First-principles data

Within v2-sregTM, a neutral mercury self-interstitial (Hg_i) in tetragonal Rb5Hg19 (I4/m, tetragonal) (24 atoms/cell) is found to have a density of states within about 0.4 eV of the Fermi energy of 0.389 states/eV per atom. Within hybrid DFT (HSE06), monoclinic strontium metavanadate (SrV2O6) (C2/m, monoclinic) is found to have a calculated energy band gap of 3.99 eV. In experiments on TiO2 (I41/amd), a = 3.785, c = 9.513 Å (anatase, powder, diffraction database) and the density is 3.84 g/cm³ (anatase, specific gravity). Within hybrid DFT (HSE06), anatase TiO2 (I41/amd) is found to have a cell parameter a of 3.760 Å, a c of 9.588 Å, a ρ of 3.913 g/cm³, an average nearest-neighbor distance of 1.926 Å and a shortest interatomic distance d_min of 1.926 Å. orthorhombic Hf4V4SiGe3 (Amm2, orthorhombic) was studied in DFT (r2SCAN), where its density of states within about 0.4 eV of the Fermi energy equals 0.512 states/eV per atom and its E_mix (ref. HfVGe and HfVSi, both I4/mmm) equals -0.858 meV/atom.